## extra Pb atom in FSG dielectric (SiOF) (7% F), charge state q = 0, lowest-energy site per supercell, averaged over supercells
r²SCAN results
remark: this method missed its lab check; the glass is a bond-switching model
nearest-neighbour distance from Pb: 2.91 Å